Computed values

formula, case, experimental value, theory, calculated minimum vertical band gap [eV]
14H-CSi, under 7.5 GPa, "CSi (cubic, F-43m) at ambient pressure: smallest direct gap = 6.0 eV (300 K)", PBE0@PBE, 4.632